DFT results

r²SCAN+rVV10 gives the ligand transfer Cl* + HCOOH → HCOO* + HCl, which hands HCOO to a top Zn atom (originally bonded to 4 Cl) on (100) face of ZnCl2 in the δ phase (surface area of 1.82 nm² per cell) a q_TS(Cl) of the reacting atom (Bader) of -0.47 e and a q_TS(H) of the reacting atom (Bader) of 0.46 e.
LAK gives Y on Hf's site in a stack of monoclinic HfO2(010) between TiN(001) electrodes (site 2.8 Å from the electrode's outer plane (interface 1), 7 O neighbours, 9.4×10¹³ /cm²) (remark: one site in one model; not checked against measurements) a formation energy at the electrode's Fermi level (against hcp Y and hcp Hf) of -0.88 eV.
r²SCAN+rVV10 gives EtSH adsorbed on hydroxylated bixbyite Y2O3(111), with 3.1 bridging OH per nm² (undissociated, 0.52 molecules/nm²) (remark: at best metastable, as a reacted form is lower in r2SCAN+rVV10) a q_ads (Bader, net) of -0.06 e and a ΔE_vac on adsorption of -0.10 eV.
HSE06 on r²SCAN geometries predicts that an O atom (bonded to 3 In and 1 Ga at 2.02 to 2.30 Å) in amorphous In-Ga-O with In:Ga = 3:1 (sample 3, generated by quenching, no defect introduced) (remark: such values missed their lab check; a learned potential made the glass) has an electric quadrupole coupling constant C_Q of the O-17 nucleus of 1.96 MHz.
ωB97M-V without VV10//ωB97X-D3(BJ) predicts that gaseous Te(tBu)F (name: (tert-butyl)fluorotellurium) has a molecular dipole moment of 2.85 D.
ωB97M-V//ωB97X-D3(BJ) gives the gas-phase dissociative ionization e⁻ + ZnCl(StBu) → ZnCl⁺ + StBu + 2 e⁻ (remark: not checked against measurements) a thermochemical threshold at 0 K of 12.28 eV.
RPBE predicts that C solute at a Σ7 (111) twist boundary in fcc Cu (1 solute atom per 1.16 nm²) (remark: only its sign in r2SCAN was checked against measurements) has a Rice-Wang ΔW_sep per solute, no solute migration to a better surface site after cleavage (< 0 embrittling) of 0.67 eV.
ωB97M-V/SMD//B3LYP-D4 gives the first transition state in the aqueous cleavage of the Si-O bond of SiH3-OSiH3 (a cluster model of hydrogen silsesquioxane) by HF2⁻ (3 further explicit waters, etchant at 1 mol/L, associative path; at this point: Si-F forms and 2 H transfers) a Wiberg bond order between the central Si and the leaving O of 0.67, an intrinsic atomic orbital (IAO) charge on the Si center of 1.02 e, an IAO charge q(O) of the leaving atom of -1.01 e and a Wiberg bond order of the Si–F bond being formed of 0.19.
r²SCAN+rVV10 gives bis(ethylcyclopentadienyl)ruthenium adsorbed on a full inhibitor layer of bis(dimethylamino)dimethylsilane (bound by SiMe2(NMe2)2 + H* → SiC4H12N* + C2H7N; 3.1 per nm²) on amorphous Ta2O5 with 4.7 OH per nm² (1.27 nm² cell) (remark: not checked against measurements; one patch of a glass that a learned potential made; the slab has a lower form) an energy of molecular adsorption, with negative values meaning bound of -0.64 eV.
transition-state theory on ωB97M-V//r²SCAN+rVV10 predicts that the reaction [C4H4N]* + HfCl4 → Cl* + [C4H4N]HfCl3 at a full inhibitor layer of pyrrole (bound by pyrrole + OH* → C4H4N* + H2O; 3.3 per nm²) on amorphous HfO2 with 6.7×10¹⁴ OH/cm² (1.19 nm² surface unit cell, gas-phase pressure of 10 Pa) (remark: not checked against measurements; from a constrained structure, not a true saddle; in the adsorbed product the ligand only bridges to the surface; one patch of a glass that a learned potential made; other bonds change too; the products lie above the transition state; with estimated vibrations) has a lg(k_rev/s⁻¹), T = 250 °C of 8.3.
r2SCAN meta-GGA gives an O atom (bonded to 3 In and 1 Zn at 2.10 to 2.28 Å) in melt-quenched amorphous InGaZnO4 (quench rate 270 K/ps) (sample 2, generated by quenching, no defect introduced) (remark: such values missed their lab check; a learned potential made the glass) an electric quadrupole coupling constant C_Q of the O-17 nucleus of -3.35 MHz and an EFG tensor asymmetry of 0.30.
r²SCAN-D4//ωB97X-D3(BJ) predicts that the gas-phase dissociative electron attachment e⁻ + HfCl2(OEt) → HfCl(OEt)⁻ + Cl (remark: not checked against measurements) has a thermochemical threshold at 0 K of 4.67 eV.
B3LYP-D4/C-PCM with no outer waters predicts that [Ru(C10H8N2)(H2O)4]3+ in water (octahedral, doublet, ligand bound by 2 ring N; ligand, in any protonation state: 2,2′-bipyridine) has a highest harmonic vibrational frequency of 3784 1/cm.
PBE0-D3(BJ)//ωB97X-D3(BJ) gives gaseous PdCp(NH2) (name: amido(cyclopentadienyl)palladium) an electronic energy of the triplet state with respect to the singlet state of 0.08 eV.
a collision-limit estimate on r²SCAN-D4//PBE0-D3(BJ) predicts that the gas-phase reaction YI3 → YI2 + I (remark: not checked against measurements) has a log10 of an upper bound on the high-pressure rate constant in s⁻¹ at 200 °C of -24.2, a log10 of an upper bound on the high-pressure rate constant in s⁻¹ at 300 °C of -17.0 and a log10 of an upper bound on the high-pressure rate constant in s⁻¹ at 400 °C of -11.9.
r²SCAN+rVV10 predicts that SnF4 adsorbate on a hydroxylated α-Al2O3(0001) surface with a bridging OH coverage of 15.3 per nm² (coverage 0.73 per nm², reacted: split into SnOHF3 (with OH from the surface, on O) and F (on Al), 1 Sn-F bond opened) (remark: not checked against measurements; other products may be lower) has a reactive adsorption energy from the gas (negative if exothermic) of -2.53 eV.